Computed values

[r2SCAN+rVV10] GaN (10-10) slab with every top Ga bonded to one OH and every top N to one H, after swapping 4.1 OH/nm² for F, 0.99 nm² surface cell: shift of the vacuum level from the unmodified surface (against the potential deep in the slab) = 1.02 eV
[RPBE//r2SCAN+rVV10] H-adsorbed β-Si3N4(0001) (rearranged, initially bare, 9.3 atoms/nm²), 1.50 nm² surface cell (remark: a rebuilt layer, which a real surface needn't reach): shift of the vacuum level from the unmodified surface (against the potential deep in the slab) = -1.10 eV